When the complex formed by a Si dopant on a Ge site and an Y dopant on a Ge site in α-quartz GeO2 (P3_121) (charge 0, spin 1/2, about C1 symmetry, nucleus: Ge with 4 O at 1.70 to 1.77 Å, 4.04 Å from the atom with the most spin) is calculated with HSE06 (remark: a lower, rearranged state exists; the isotropic part lacks core polarization), the ⁷³Ge hyperfine principal value A_1 (ordered by increasing magnitude) is 1.07 MHz, the intermediate-magnitude principal value of the ⁷³Ge hyperfine tensor is 1.26 MHz and the principal component of A(⁷³Ge) with the largest absolute value is 1.33 MHz.